Q: What does r²SCAN give for Mg₃La₂Pd₂ in C2/m?
A: The shortest interatomic distance is 2.791 angstrom.

Q: What does r²SCAN give for Ba₄PtAg₂ in C2/m?
A: The shortest interatomic distance is 2.872 angstrom.

Task: estimate the GGA-PBEsol result for Co₂Pd₂Ni₅ in C2/m.
Answer: shortest interatomic distance 2.423 angstrom

Task: estimate the HSE result for RbNaZnS₂ in C2/c.
Answer: shortest interatomic distance 2.363 angstrom

Q: What does HSE give for TlCuBiCl₆ in C2?
A: The shortest interatomic distance is 2.297 angstrom.

Task: estimate the HSE result for Ca₆S₅ in C2/m.
Answer: shortest interatomic distance 2.841 angstrom

Q: What does HSE give for TiGeN₂O in Cc?
A: The shortest interatomic distance is 1.760 angstrom.

Task: estimate the GGA-PBEsol result for the BaGdO₃(10-10) surface in R-3c (3.6 Å thick layer) (remark: doubtful: the cells may differ in a second way, such as a distortion that only some of them made, so their differences needn't come from the stated change).
Answer: shortest interatomic distance 2.132 angstrom